Simulation summary

Q: What does ωB97X-D3(BJ) give for gaseous SiHMeCl⁺ (singlet, cation of: chlorohydrido(methyl)silicon)?
A: The Si(center)–H(ligand) distance is 1.467 angstrom, the d(Si–C) is 1.810 angstrom, the d(Si–Cl) is 1.955 angstrom, the angle between the Si–C and Si–Cl bonds is 122 deg, the angle between the Si–C and Si–H bonds is 123 deg and the angle between the Si–Cl and Si–H bonds is 115 deg.

Task: estimate the detailed balance with unit sticking on r²SCAN+rVV10//rev-vdW-DF2 result for Al(N(CH3)2)2Cp adsorbed on Al-terminated Al3Ta(110) (remark: the same calculation in rev-vdW-DF2 missed its lab check on binding energies).
Answer: common logarithm of the desorption rate coefficient k_des in s⁻¹ at 200 °C -12.4, common logarithm of the desorption rate coefficient k_des in s⁻¹ at 300 °C -6.6 and common logarithm of the desorption rate coefficient k_des in s⁻¹ at 400 °C -2.5

Task: estimate the ωB97M-V//ωB97X-D3(BJ) result for gaseous W(CO)(PH3) (name: carbonyl(phosphine)tungsten) (remark: not checked against measurements).
Answer: vertical ionisation energy (VIE) 6.58 eV and AIE 6.07 eV

Q: What does LC-ωPBE-D3(BJ)/SMD//B3LYP-D4 give for the oxidative attack of aqueous H2O2, together with HF, on the Si–Ge bond of the SiGe model cluster Si(GeH3)(OH)2-GeH3 (3 additional explicit water molecules, 1 M preassociated etchant, stepwise oxidation) (remark: this method missed its lab check; ωB97M-V's barriers for Ge and SiGe are far above those from measured etch rates)?
A: The ΔG‡ at 25 °C (maximum rise in G from the reactants or any prior minimum) is 111.0 kJ mol⁻¹ and the per-bond log10 TST rate (rate in s⁻¹) for 1 M preassociated etchant at T = 25 °C is -6.7.

Q: What does rev-vdW-DF2 give for a Rh adatom on bare InAs(110) (remark: the same calculation in r2SCAN+rVV10 missed its lab check on barriers; the adatom is metastable, as it's lower once it enters or rearranges the surface; it lies within the top layers, so is no ordinary adatom)?
A: The lowest-barrier direction's hop activation energy is 0.591 eV and the hopping barrier in the direction with the second-lowest diffusion barrier is 1.541 eV.

Q: What does ωB97X-D3(BJ) give for gaseous In(OMe)3⁺ (doublet, cation of: trimethoxoindium)?
A: The length of the shortest bond between central In and ligand O is 1.910 angstrom, the maximum centre-to-ligand In–O distance is 2.262 angstrom, the smallest O–In–O bond angle is 92 deg and the maximum bond angle θ(O-In-O) is 163 deg.

Task: estimate the rev-vdW-DF2 result for CH2C(CH2)N adsorbed on the (111) facet of NiSi2 with Si as the terminating layer.
Answer: sum of net atomic Bader charges over the adsorbate -1.88 e, work-function difference between the surface with and without the adsorbate, one adsorbate per 1.15 nm² -0.26 eV and maximum harmonic vibrational wavenumber of the adsorbate 3039 cm^-1

Q: What does RPBE//rev-vdW-DF2 give for CH2CHC adsorbed on CoSi(100) exposing both Co and Si atoms (remark: the same calculation in rev-vdW-DF2 missed its lab check)?
A: The formation energy referenced to gas-phase CH4 and H2 is 4.31 eV.

Q: What does harmonic transition-state theory on optB88-vdW//rev-vdW-DF2 give for the elementary step Al(CH3)2Cl2* + Rh(PF3)2* → Rh(CH3)(PF3)2* + Al(CH3)Cl2* on Al/Rh-terminated RhAl(110) (remark: the same calculation in rev-vdW-DF2 missed its lab check on barriers)?
A: The log10 of the site-normalized forward rate constant in s⁻¹ at unit coverages, 200 °C is -3.4, the log10 of the site-normalized forward rate constant in s⁻¹ at unit coverages, 300 °C is -0.6, the log10 of the site-normalized forward rate constant in s⁻¹ at unit coverages, 400 °C is 1.3 and the log10 of the reverse rate constant in s⁻¹ at 300 °C, per site at unit coverages is 1.7.

Q: What does ωB97M-V without VV10//ωB97X-D3(BJ) give for gaseous CHF=CF (name: 1,2-difluorovinyl radical) (remark: not checked against measurements)?
A: The static isotropic electronic polarizability α_iso is 4.11 Å3.

Q: What does harmonic transition-state theory on optB88-vdW//rev-vdW-DF2 give for P2* → 2 P* on Ir(211) (remark: the same calculation in rev-vdW-DF2 missed its lab check on barriers; a pose with a barely broken bond is lower)?
A: The base-10 logarithm of the forward reaction rate constant in s⁻¹ at 200 °C is 12.6, the base-10 logarithm of the forward reaction rate constant in s⁻¹ at 300 °C is 12.6 and the base-10 logarithm of the forward reaction rate constant in s⁻¹ at 400 °C is 12.6.

Q: What does r²SCAN+rVV10 with HSE06 band edges give for F(N) in hexagonal BN (remark: the host's gap may be too narrow)?
A: The (0/-) thermodynamic transition level above the valence band edge is 4.91 eV and the (0/-) thermodynamic transition level below the conduction band edge is 0.60 eV.

Q: What does LAK give for Nb5Ga3 (I4/mcm, no. 140) (cell and coordinates from the r²SCAN meta-GGA)?
A: The product of bulk resistivity and electron mean free path for current along a, with constant mean free path is 31.8 ×10⁻¹⁶ Ω m², the c-axis ρ₀λ figure of merit in the constant-mean-free-path approximation is 13.8 ×10⁻¹⁶ Ω m² and the resistivity times electron mean free path (same λ for all states, from the directional mean of the conductivity) is 22.1 ×10⁻¹⁶ Ω m².

Task: estimate the r²SCAN+rVV10 result for the reaction Al* + 3 F* + HNMe2(g) → Al vacancy + AlF2(NMe2)(g) + HF(g) at a top Al atom (originally bonded to 4 F and 2 O) on a-AlOF (1.39 nm² supercell with the surface rebuilt) (remark: this method missed its lab check on which materials etch; one site of one small amorphous model).
Answer: overall ΔE per removed atom 6.48 eV

Q: What does PBEsol on HSE06 geometries give for the model's 7 O atoms bonded to one Hf and one Si in the amorphous HfO2 in a stack of Si(001) with an overlayer of HfO2 (remark: atoms' shifts narrowly missed their lab check; one small model of the interface)?
A: The mean initial-state ΔBE(O 1s) relative to the a-HfO2 interior average is -0.13 eV, the min. initial-state O 1s CLS (vs. a-HfO2 interior average) is -0.21 eV and the highest initial-state O 1s CLS from the average line in the interior of the amorphous HfO2 is -0.05 eV.

Q: What does r²SCAN+rVV10 give for the etch step (*Si)SiF3 + HF(g) → *SiH + SiF4(g) (HF breaking the last Si-Si back bond; once the site has reacted with 2 F2; Ge in place of one of the site's Si neighbours) on (2×1) Si(100) with F on every dimer atom, one each (1.18 nm² surface cell)?
A: The r(Si-F) at the TS, bond formed is 2.09 angstrom, the r(Si-H) at the TS, bond formed is 1.95 angstrom, the F-H separation at the saddle point (bond broken in the reaction) is 1.07 angstrom, the Si–Si distance at the saddle point, bond broken by the reaction is 2.68 angstrom and the lower bound on the imaginary frequency of the transition state is 397 cm^-1.

Task: estimate the optB88-vdW//rev-vdW-DF2 result for Ti(HBr)(NH)Br3 adsorbed on TiN(100) exposing both N and Ti atoms (remark: the same calculation in rev-vdW-DF2 missed its lab check).
Answer: formation energy taking Ti(s), HBr(g), NH3(g) and H2(g) as the reference states -8.25 eV

Q: What does r2SCAN give for tetragonal P42/nmc Hf0.5Zr0.5O2 with Sc substituting 6.25% of the cation sites and charge-compensating vacancies on 1.56% of the O sites (Hf15Zr15Sc2O63 SQS supercell, one configuration, matched to the polar phase's (111) plane at +1% biaxial strain, own lowest-energy orientation) (remark: not checked against measurements; the tetragonal cell is distorted, and is tetragonal only on average)?
A: The orientationally averaged ε∞ is 4.83.

Task: estimate the DD-r²SCAN result for V(As) in zinc-blende GaAs (net spin moment: 1 μB for charge 0, 0 μB for charge -1) (remark: one charge is never the lowest (negative U)).
Answer: (0/-) thermodynamic transition level above the valence band edge 0.72 eV and (0/-) thermodynamic transition level below the conduction band edge 0.63 eV

Q: What does HSE06 on r²SCAN geometries give for a Ga atom (neighbours O at 1.89, 1.94, 1.97 and 2.00 Å; H at 1.59 Å; nearest metal Ga at 2.79 Å; 1.59 Å from the defect) at interstitial H (charge -1; as H on metal; nearest metals Ga at 1.6 Å, Zn at 1.8 Å, Ga at 2.9 Å, In at 3.0 Å and Ga at 3.2 Å) in amorphous InGaZnO4 (remark: such values missed their lab check; a learned potential made the glass; usually not the lowest form at this charge)?
A: The gallium-71 quadrupolar coupling C_Q is 24.6 MHz and the asymmetry parameter of the nuclear quadrupole interaction is 0.67.

Task: estimate the LAK on r²SCAN+rVV10 geometries result for 2H-phase MoSe2 (P63/mmc) with 2% Re-for-Mo substitution (dopant concentration 3.2×10²⁰ cm⁻³) (bulk layered compound, periodic impurities in the neutral charge state, lattice vectors from r2SCAN+rVV10 before doping, SOC off) (remark: not checked against measurements; one dopant per cell can't show mixed charge states).
Answer: number of conduction electrons per impurity atom 1

Q: What does r²SCAN+rVV10 give for Mg-doped layered hexagonal ZnO (33.3% of cation sites, layers held flat) (-1% biaxial strain relative to the wurtzite phase's (0001) plane, one Zn32Mg16O48 SQS cell)?
A: The effective CN of Zn is 3.3, the mean bond distance of Zn to its bonded neighbours is 1.895 angstrom, the effective CN of Mg is 3.9, the mean bond distance of Mg to its bonded neighbours is 1.926 angstrom, the effective CN of O is 3.5 and the mean bond distance of O to its bonded neighbours is 1.905 angstrom.

Q: What does HSE06 give for F on O's site next to interstitial H in ZrSiO4 (I41/amd) (in its lowest form at each charge) (remark: not checked against measurements)?
A: The change in defect formation energy at -1.5% volumetric strain under hydrostatic deformation, charge state 0 is 44 meV, the change in defect formation energy at +1.5% volumetric strain under hydrostatic deformation, charge state 0 is -59 meV, the strain-induced shift in formation energy under -2% in-plane biaxial strain on (001), charge state q = 0 is -6 meV, the strain-induced shift in formation energy under +2% in-plane biaxial strain on (001), charge state q = 0 is -24 meV, the ΔE_form (-1% strain, uniaxial stress ∥ [100], q = 0, most stable orientation) is -8 meV and the ΔE_form (+1% strain, uniaxial stress ∥ [100], q = 0, most stable orientation) is -13 meV.

Q: What does HSE06-D3(BJ)//r²SCAN+rVV10 give for the reaction O-H* + MoOF4 → O-MoOF3* + HF on OH-terminated amorphous TiO2 (4.1 OH nm⁻²) (1.46 nm² supercell) (remark: not checked against measurements; one patch of a glass that a learned potential made)?
A: The reaction energy before product desorption, relative to the separated reactants is -1.02 eV, the energy of the separated products relative to the separated reactants is -0.60 eV, the E(separated products) − E(separated reactants), with the surface annealed is -0.64 eV and the energy required to desorb the gaseous product is 0.41 eV.

Q: What does r²SCAN+rVV10 give for wurtzite Al0.75Sc0.25N with Ca on 4.17% of the cation sites and O on 4.17% of the anion sites (stress-free, one quasi-random Al34Sc12Ca2N46O2 cell, single domain) (remark: this method missed its lab check)?
A: The piezoelectric coefficient d33 is 15.8 pm/V, the piezoelectric coefficient d31 is -5.9 pm/V, the piezoelectric coefficient d15 is -3.0 pm/V and the effective d33,f of a film clamped by its substrate, along c is 9.47 pm/V.

Q: What does r²SCAN-D4//ωB97X-D3(BJ) give for gaseous ZnI2 (name: zinc diiodide) (remark: not checked against measurements)?
A: The AIE is 9.30 eV and the adiabatic electron affinity is 1.44 eV.

Task: estimate the r2SCAN result for shear displacement by [100] across the (010) plane in NbP (I41md, no. 109) (slip between atomic layers separated by 1.67 Å).
Answer: Burgers vector magnitude of the slip 3.340 angstrom

Q: What does transition-state theory on rev-vdW-DF2//r²SCAN+rVV10 give for the reaction [C2H3O2]* + WCl5 → Cl* + [C2H3O2]WCl4 at a full inhibitor layer of acetic acid (bound by AcOH + OH* → C2H3O2* + H2O; 3.4 per nm²) on OH-terminated amorphous SiO2 (4.1 OH nm⁻²) (1.45 nm² periodic slab, gas held at 10 Pa) (remark: not checked against measurements; an unconfirmed saddle; one patch of a glass that a learned potential made; the slab has a lower form; with estimated vibrations)?
A: The log10 of net reaction events per site per second at 250 °C, disregarding competing reactions is -7.2, the log10 of net reaction events per site per second at 400 °C, disregarding competing reactions is -5.6 and the log10 of net reaction events per site per second at 550 °C, disregarding competing reactions is -4.6.

Task: estimate the optB86b-vdW on r²SCAN geometries result for Mn(i) diffusion in Ti (P63/mmc, no. 194) (remark: not checked against measurements).
Answer: solution energy at the highest saddle point, relative to bulk Mn 1.34 eV

Task: estimate the ωB97M-V//ωB97X-D3(BJ) result for cleavage of the Rh(NH2)–Cl bond in gas-phase RhCl(NH2) (remark: not checked against measurements; a ground state's spin is unsure).
Answer: bond dissociation energy (BDE) at 0 K 3.37 eV

Q: What does ωB97M-V/SMD//B3LYP-D4 give for aqueous-phase scission of the yttrium–oxygen bond in YCl2(H2O)-OY(OH)2(H2O) (a molecular model for Y2O3) by the F⁻ ion (explicit solvation by 3 further H2O, 1 mol dm⁻³ etchant, mechanism in which the metal first coordinates the new ligand) (remark: this method missed its lab check; includes the metal's uptake of water; the metal may hold too few waters; forms with a further bridge, which can be much lower, were left out)?
A: The reactant complex (RC) electronic energy relative to infinitely separated reactants is -178.8 kJ mol⁻¹, the ΔE_elec of TS1 (Y-F formation) vs. separated reactants is -158.7 kJ mol⁻¹, the electronic energy ΔE of the intact-bond intermediate with a new non-aqua ligand on the metal, measured from the isolated reactants is -194.8 kJ mol⁻¹, the electronic energy of the second transition state (Y–O bond breaking) with respect to the isolated reactants is -133.9 kJ mol⁻¹ and the electronic energy ΔE of the product complex referenced to the free reactants is -145.2 kJ mol⁻¹.

Task: estimate the one-shot HSE06 on r²SCAN+rVV10 orbitals and geometries result for a substrate-free alpha-Al2O3 film (R-3c corundum) with (01-12) orientation and 7 layers of cations (clean slab, indexed to a 4.8 × 4.8 × 13.0 Å bulk cell) (remark: not checked against measurements; the k-mesh can miss a band edge).
Answer: E_vac − E_VBM at the surface with the higher E_vac 8.55 eV, IP (surface with the lower vacuum level) 6.66 eV, depth of the conduction band minimum below the higher of the two surface vacuum levels 3.49 eV, electron affinity (EA) on the lower-vacuum-level side 1.60 eV and theoretical band gap (counting any surface states) 5.1 eV